| formula | space group | method | slope of E_g versus pressure [meV/GPa] | computed change in band gap per unit volumetric strain [eV] | computed slope of the minimum direct gap vs. ln(V/V_0) [eV] | bulk modulus (K) [GPa] |
|---|---|---|---|---|---|---|
| Ag2ZrP2O8 | P-3, No. 147 | r2SCAN | 24.0 | -1.64 | -1.93 | 68.3 |
| CsCaN3O6 | R3, No. 146 | r2SCAN | -43.1 | 1.26 | 0.95 | 29.1 |